DFT results

formula; symmetry; functional; result
Na3MoN3 (sodium molybdenum nitride); Cc; DFT (r2SCAN); "electrons per atom (filled shells, Mo 4d) 3.9; band centre from the valence band top (filled shells, Mo 4d) -3.43 eV; electrons per atom (filled shells, N 2p) 4.2; band centre from the valence band top (filled shells, N 2p) -1.88 eV"
Tl2SrNpS4 (thallium strontium neptunium sulfide); P2/m; r2SCAN+rVV10; "electrons per atom (filled shells, Tl 6s) 1.9; band centre from the valence band top (filled shells, Tl 6s) -4.48 eV; electrons per atom (filled shells, Tl 6p) 0.9; electrons per atom (filled shells, Np 6d) 2.3; electrons per atom (filled shells, Np 5f) 3.9; band centre from the valence band top (filled shells, Np 5f) -1.12 eV"